First-principles data

Crystal & Space group & Case & Theory & Remark & Result \\
\hline
TaI3Br & C2/m & interstitial H atom & r²SCAN+rVV10, against HSE06's band edges & relaxed again to an a axis 9% shorter than its try's & defect's donor level, below the conduction-band bottom 0.84 eV; defect's acceptor level, above the valence-band top 0.73 eV; defect's deepest level, from the nearer band edge 0.26 eV; formation energy of interstitial H⁺ at the valence-band top 0.80 eV \\
HfSiO4 & I41/amd & interstitial Ag & r²SCAN, against HSE06's band edges & - & defect's donor level, below the conduction-band bottom 1.95 eV; defect's acceptor level, above the valence-band top 5.30 eV; defect's deepest level, from the nearer band edge 1.95 eV \\
zinc-blende BePo & - & interstitial H atom & r²SCAN+rVV10, against HSE06's band edges & - & defect's donor level, below the conduction-band bottom 1.80 eV; defect's acceptor level, above the valence-band top 0.41 eV; defect's deepest level, from the nearer band edge 0.41 eV; formation energy of interstitial H⁺ at the valence-band top 1.62 eV \\
BaGeSi5N8 & Cc & B on Si's site & r²SCAN, against HSE06's band edges & - & defect's donor level, below the conduction-band bottom 3.58 eV; defect's acceptor level, above the valence-band top 1.61 eV; defect's deepest level, from the nearer band edge 1.61 eV \\
KSnBr3 & Pnma & interstitial H & r²SCAN, against HSE06's band edges & - & defect's donor level, below the conduction-band bottom 1.62 eV; defect's acceptor level, above the valence-band top 0.20 eV; defect's deepest level, from the nearer band edge 0.20 eV; formation energy of interstitial H⁺ at the valence-band top 1.41 eV \\
AgCu3I4 & I-42m & interstitial H atom & r²SCAN, against HSE06's band edges & - & defect's donor level, below the conduction-band bottom 2.45 eV; defect's acceptor level, above the valence-band top 1.09 eV; defect's deepest level, from the nearer band edge 1.09 eV; formation energy of interstitial H⁺ at the valence-band top 1.47 eV \\
ordered SnSe0.75S0.25 & Pm & interstitial H atom & r²SCAN+rVV10, against HSE06's band edges & - & defect's donor level, below the conduction-band bottom 0.22 eV; defect's acceptor level, above the valence-band top 0.77 eV; defect's deepest level, from the nearer band edge 0.22 eV; formation energy of interstitial H⁺ at the valence-band top 0.91 eV \\
InGa2Te3 & C2/m & Cd on In's site & r²SCAN+rVV10, against HSE06's band edges & - & defect's donor level, below the conduction-band bottom 1.64 eV; defect's acceptor level, above the valence-band top 0.32 eV; defect's deepest level, from the nearer band edge 0.32 eV; defect's classical barrier to capture 2.57 eV \\
Y2CI2 & R-3m & interstitial H atom & a hydrogen-like model (on r²SCAN+rVV10's band mass) & a hydrogen-like estimate & defect's donor level, below the conduction-band bottom 0.02 eV; defect's deepest level, from the nearer band edge 0.02 eV \\
Bi3O4I & P4/mmm & substitutional Pb on the Bi site & r²SCAN+rVV10, against HSE06's band edges & - & defect's donor level, below the conduction-band bottom 0.96 eV; dopant acceptor level above the valence-band top 1.46 eV; defect's deepest level, from the nearer band edge 0.96 eV \\
MgHfO3 & Pna21 & interstitial Cl & r²SCAN, against HSE06's band edges & - & defect's donor level, below the conduction-band bottom 4.30 eV; defect's acceptor level, above the valence-band top 2.15 eV; defect's deepest level, from the nearer band edge 2.15 eV \\
ordered In0.25Al0.75Sb & I-42m & interstitial H atom & r²SCAN, against HSE06's band edges & - & defect's donor level, below the conduction-band bottom 0.97 eV; defect's acceptor level, above the valence-band top 0.63 eV; defect's deepest level, from the nearer band edge 0.63 eV; formation energy of interstitial H⁺ at the valence-band top 1.31 eV \\
BeSi2CN2 & I-4m2 & substitutional vanadium on the Be site & r²SCAN, against HSE06's band edges & - & defect's donor level, below the conduction-band bottom 0.09 eV; depth of V's deepest level 1.29 eV \\
K4NbAlAs4 & I222 & interstitial H atom & r²SCAN+rVV10, against HSE06's band edges & - & defect's donor level, below the conduction-band bottom 0.60 eV; defect's acceptor level, above the valence-band top 0.71 eV; defect's deepest level, from the nearer band edge 0.60 eV; formation energy of interstitial H⁺ at the valence-band top 0.94 eV \\
ordered Mg0.5Cd0.5S & Pna2_1 & substitutional P on the S site & r²SCAN+rVV10, against HSE06's band edges & - & defect's donor level, below the conduction-band bottom 2.47 eV \\
LaCu3SeS2 & Pnma & interstitial H atom & r²SCAN, against HSE06's band edges & - & defect's donor level, below the conduction-band bottom 1.15 eV; defect's acceptor level, above the valence-band top 0.74 eV; defect's deepest level, from the nearer band edge 0.74 eV; formation energy of interstitial H⁺ at the valence-band top 1.09 eV \\